First-principles data

When hexagonal Nb5Ge3 (structure optimized with r2SCAN) is calculated with LAK, the specific Sharvin conductance, (0001) plane is 0.314 ×10¹⁵ S/m², the specific Sharvin conductance, (10-10) plane is 0.226 ×10¹⁵ S/m², the specific Sharvin conductance, (11-20) plane is 0.226 ×10¹⁵ S/m² and the specific Sharvin conductance, (10-11) plane is 0.291 ×10¹⁵ S/m².